MgLa3O in Pm-3m by PBEsol => unit cell dimension a 5.044 angstrom, D_calc 5.913 g/cm3, mean nearest-neighbour distance 2.731 angstrom
dolomite CaMgC₂O₆ in #148, +0.5% uniaxial strain along [0001] by r²SCAN => unit cell dimension a 4.812 angstrom, c-axis lattice parameter 15.98 angstrom, D_calc 2.867 g/cm3, mean nearest-neighbour distance 1.478 angstrom, minimum first-shell distance around O 1.290 angstrom, maximum distance from O to its first-shell neighbors 1.290 angstrom [measured: unstrained CaMgC2O6 (dolomite, R-3): a = 4.808, c = 16.01 Å (299 K, X-ray diffraction), density 2.87 g/cm³ (specific gravity)]
Co2Sn3Pb in Fmm2 by r²SCAN => unit cell dimension a 5.495 angstrom, b 9.088 angstrom, c-axis lattice parameter 8.972 angstrom, D_calc 10.10 g/cm3, mean nearest-neighbour distance 2.723 angstrom, minimum first-shell distance around Pb 2.783 angstrom
BaPtTeO₆ in #149 by r²SCAN => unit cell dimension a 5.256 angstrom, c-axis lattice parameter 5.831 angstrom, D_calc 6.619 g/cm3, mean nearest-neighbour distance 2.038 angstrom
ScTiPt2 in Pmma by PBEsol => unit cell dimension a 6.806 angstrom, b 2.852 angstrom, c-axis lattice parameter 6.666 angstrom, D_calc 12.40 g/cm3, mean nearest-neighbour distance 2.723 angstrom
MoCuAl in #129 by r²SCAN => unit cell dimension a 3.139 angstrom, c-axis lattice parameter 8.542 angstrom, D_calc 7.359 g/cm3, mean nearest-neighbour distance 2.573 angstrom, average distance between Mo and its 14 nearest neighbours 2.844 angstrom
GaAlO₃ in #160, at 1.5 GPa by rev-vdW-DF2 => unit cell dimension a 3.101 angstrom, c-axis lattice parameter 17.81 angstrom, D_calc 4.860 g/cm3, mean nearest-neighbour distance 1.907 angstrom, minimum first-shell distance around Al 1.985 angstrom, maximum distance from Al to its first-shell neighbors 2.043 angstrom
S in Cmcm by r²SCAN+D3(BJ) => unit cell dimension a 9.499 angstrom, b 5.182 angstrom, c-axis lattice parameter 3.857 angstrom, D_calc 2.243 g/cm3, mean nearest-neighbour distance 1.874 angstrom [measured: S (rhombic α, Fddd): density 2.07 g/cm³ (293 K)]
InAl5N6 in P3m1 by r²SCAN => unit cell dimension a 3.170 angstrom, c-axis lattice parameter 15.46 angstrom, D_calc 4.120 g/cm3, mean nearest-neighbour distance 1.903 angstrom
WZrS₂Se₂ in #156, +0.8% biaxial strain in the (0001) plane by r²SCAN+rVV10 => unit cell dimension a 3.450 angstrom, c-axis lattice parameter 12.68 angstrom, D_calc 6.317 g/cm3, mean nearest-neighbour distance 2.540 angstrom, minimum first-shell distance around Se 2.574 angstrom, maximum distance from Se to its first-shell neighbors 2.666 angstrom
SrPtAgGe₂ in #119 by PBEsol => unit cell dimension a 4.420 angstrom, c-axis lattice parameter 10.29 angstrom, D_calc 8.852 g/cm3, mean nearest-neighbour distance 2.722 angstrom
Zr₂N₂O in #12 by r²SCAN => unit cell dimension a 10.66 angstrom, b 4.253 angstrom, c-axis lattice parameter 6.902 angstrom, D_calc 5.358 g/cm3, mean nearest-neighbour distance 2.099 angstrom, β (conventional cell) 116.2 °